bare TiN(100), dimethylbis(methylcyclopentadienyl)hafnium adsorbed, 1.78 nm² cell; transition-state theory on optB88-vdW//r²SCAN+rVV10 (remark: not checked against measurements); molecular desorption activation energy from the local Arrhenius slope at 250 °C: 1.11 eV; log10 k_des (k_des in s⁻¹) for desorption of the intact molecule at 150 °C: 4.8; log10 k_des (k_des in s⁻¹) for desorption of the intact molecule at 250 °C: 7.4; log10 k_des (k_des in s⁻¹) for desorption of the intact molecule at 350 °C: 9.1; log10 k_des (k_des in s⁻¹) for desorption of the intact molecule at 450 °C: 10.3
bare W(110), dichlorobis(cyclopentadienyl)hafnium adsorbed on a full inhibitor layer of aniline (bound by aniline → C6H6N* + ½ H2; 2.7 per nm²), less one molecule per cell,, 1.48 nm² cell; transition-state theory on r²SCAN+rVV10 (remark: not checked against measurements; with estimated vibrations); molecular desorption activation energy from the local Arrhenius slope at 250 °C: 1.56 eV; log10 of the attempt frequency for molecular desorption in s⁻¹ at 250 °C: 18.8; log10 k_des (k_des in s⁻¹) for desorption of the intact molecule at 150 °C: 0.1; log10 k_des (k_des in s⁻¹) for desorption of the intact molecule at 250 °C: 3.7; log10 k_des (k_des in s⁻¹) for desorption of the intact molecule at 350 °C: 6.1
a-SiO2 with a surface OH coverage of 4.1 per nm², MoCl5 adsorbed on a full inhibitor layer of (dimethylamino)dimethyl(octyl)silane (bound by SiMe2(nOct)(NMe2) + H* → SiC10H23* + C2H7N; 2.8 per nm²), lateral cell area: 1.45 nm²; transition-state theory on HSE06-D3(BJ)//r²SCAN+rVV10 (remark: not checked against measurements; one patch of a glass that a learned potential made; the slab has a lower form; with estimated vibrations); molecular desorption activation energy from the local Arrhenius slope at 400 °C: 0.84 eV; log10 k_des (k_des in s⁻¹) for desorption of the intact molecule at 250 °C: 8.5; log10 k_des (k_des in s⁻¹) for desorption of the intact molecule at 400 °C: 10.3; log10 k_des (k_des in s⁻¹) for desorption of the intact molecule at 550 °C: 11.4
a-HfO2 with a surface OH coverage of 6.7 per nm², tricarbonyl(cycloheptatriene)molybdenum adsorbed, lateral cell area: 1.19 nm²; transition-state theory on ωB97M-V//r²SCAN+rVV10 (remark: not checked against measurements; one patch of a glass that a learned potential made); molecular desorption activation energy from the local Arrhenius slope at 250 °C: 1.15 eV; log10 k_des (k_des in s⁻¹) for desorption of the intact molecule at 150 °C: 4.7; log10 k_des (k_des in s⁻¹) for desorption of the intact molecule at 250 °C: 7.3; log10 k_des (k_des in s⁻¹) for desorption of the intact molecule at 350 °C: 9.1; log10 k_des (k_des in s⁻¹) for desorption of the intact molecule at 450 °C: 10.3
clean Ru(0001) surface, (cyclopentadienyl)tris(dimethylamido)hafnium adsorbed on a full inhibitor layer of butyl(dimethylamino)dimethylsilane (bound by SiMe2(nBu)(NMe2) → SiC8H20N* + ½ H2; 1.9 per nm²), less one molecule per cell,, lateral cell area: 1.57 nm²; transition-state theory on r²SCAN+rVV10 (remark: not checked against measurements; with estimated vibrations); molecular desorption activation energy from the local Arrhenius slope at 250 °C: 2.07 eV; log10 of the attempt frequency for molecular desorption in s⁻¹ at 250 °C: 23.9; log10 k_des (k_des in s⁻¹) for desorption of the intact molecule at 150 °C: -0.8; log10 k_des (k_des in s⁻¹) for desorption of the intact molecule at 250 °C: 4.0; log10 k_des (k_des in s⁻¹) for desorption of the intact molecule at 350 °C: 7.1
clean Cu(111) surface, (2,4-dimethylpentadienyl)(ethylcyclopentadienyl)ruthenium adsorbed on a full inhibitor layer of acetylacetone (enol) (bound by Hacac → C5H7O2* + ½ H2; 2.7 per nm²), less one molecule per cell,, lateral cell area: 1.48 nm²; transition-state theory on rev-vdW-DF2//r²SCAN+rVV10 (remark: not checked against measurements; with estimated vibrations); molecular desorption activation energy from the local Arrhenius slope at 250 °C: 0.82 eV; log10 k_des (k_des in s⁻¹) for desorption of the intact molecule at 150 °C: 9.1; log10 k_des (k_des in s⁻¹) for desorption of the intact molecule at 250 °C: 11.0; log10 k_des (k_des in s⁻¹) for desorption of the intact molecule at 350 °C: 12.3
clean Mo(110) surface, MoO2Cl2 adsorbed on a full inhibitor layer of butyltrihydroxysilane (bound by Si(nBu)(OH)3 → SiC4H11O3* + ½ H2; 5.2 per nm²), lateral cell area: 1.54 nm²; transition-state theory on r²SCAN+rVV10 (remark: not checked against measurements; the adsorbed precursor is ionized, so this holds only at about one per cell; the reference layer relaxed to a lower form; with estimated vibrations); molecular desorption activation energy from the local Arrhenius slope at 400 °C: 0.74 eV; log10 k_des (k_des in s⁻¹) for desorption of the intact molecule at 250 °C: 9.2; log10 k_des (k_des in s⁻¹) for desorption of the intact molecule at 400 °C: 10.9; log10 k_des (k_des in s⁻¹) for desorption of the intact molecule at 550 °C: 11.9
amorphous Si3N4 with 4.3 NH2 and 4.3 NH per nm², carrying the product of N-H* + Ru(acac)3 → N-Ru(acac)2* + Hacac, H2 adsorbed, lateral cell area: 2.33 nm²; transition-state theory on optB88-vdW//r²SCAN+rVV10 (remark: not checked against measurements; one patch of a glass that a learned potential made; the slab has a lower form); molecular desorption activation energy from the local Arrhenius slope at 250 °C: 0.02 eV; log10 k_des (k_des in s⁻¹) for desorption of the intact molecule at 150 °C: 12.5; log10 k_des (k_des in s⁻¹) for desorption of the intact molecule at 250 °C: 12.6; log10 k_des (k_des in s⁻¹) for desorption of the intact molecule at 350 °C: 12.6; log10 k_des (k_des in s⁻¹) for desorption of the intact molecule at 450 °C: 12.6